Compound, Symmetry, System, Functional, Remark, Result
Mo1 Nb1 S8 Zr2, "Imm2, #44", "neutral S monovacancy (site 1 of 4), 24-atom cell", r²SCAN+rVV10, -, average outward relaxation of the first-neighbor shell around the defect 0.116 Å; displacement d_max of the most displaced host atom 0.521 Å
CaZnPH, P63mc, "neutral Zn vacancy, 32-atom cell", r²SCAN, -, average outward relaxation of the first-neighbor shell around the defect 0.191 Å; displacement d_max of the most displaced host atom 0.191 Å
Ag3 Au3 In2, "P3m1, #156", "neutral In monovacancy (next to 3 Ag and 6 In), 32-atom cell", r²SCAN, -, average outward relaxation of the first-neighbor shell around the defect -0.026 Å; displacement d_max of the most displaced host atom 0.548 Å
Ba1 Ga9 Ir2, "P6/mmm, #191", "neutral Ir monovacancy, 24-atom cell", r²SCAN, doubtful: the result may have an error that comes from the set-up or the analysis, average outward relaxation of the first-neighbor shell around the defect -0.221 Å
Ge1 Mg1 Rh4 Zn2, "P4/mmm, #123", "neutral Ge monovacancy, 32-atom cell", r²SCAN, -, average outward relaxation of the first-neighbor shell around the defect 0.030 Å; displacement d_max of the most displaced host atom 0.094 Å
As3 La8 Pt1 Te4, "R-3m, #166", "neutral Te monovacancy (site 2 of 2), 32-atom cell", r²SCAN, -, average outward relaxation of the first-neighbor shell around the defect -0.019 Å; displacement d_max of the most displaced host atom 0.067 Å
ordered Zr2.5Ti2.5Ge3, "Amm2, #38", "neutral Zr monovacancy (next to 5 Ge, 5 Ti and 5 Zr), 32-atom cell", r²SCAN, -, average outward relaxation of the first-neighbor shell around the defect -0.020 Å; displacement d_max of the most displaced host atom 0.098 Å
Ti3SiCN, P-3m1, "neutral C vacancy, 48-atom cell", r²SCAN, -, average outward relaxation of the first-neighbor shell around the defect 0.058 Å; displacement d_max of the most displaced host atom 0.064 Å